fcc Ir (space group Fm-3m) / PBE+SOC / electronic density of states near the Fermi level (within about 0.2 eV): 0.958 states/eV per atom / mean Fermi speed: 7.056 10⁵ m/s
rhombohedral CoPdOS (space group R3m), under biaxial strain of +2% in the (11-20) plane / PBE (remark: doubtful) / electronic density of states near the Fermi level (within about 0.2 eV): 0.428 states/eV per atom
vanadium dioxide(R), ε_[001] = +2%, uniaxial / PW91 / electronic density of states near the Fermi level (within about 0.2 eV): 0.520 states/eV per atom / electron spin polarization in an energy window around EF: 98.49 % / largest local spin magnetic moment μ_spin: 0.929 Bohr magnetons
Sr2RuNbO6 (space group P4/mmm) / r²SCAN (remark: doubtful) / electronic density of states near the Fermi level (within about 0.2 eV): 0.143 states/eV per atom / electron spin polarization in an energy window around EF: -90.19 % / largest local spin magnetic moment μ_spin: 0.613 Bohr magnetons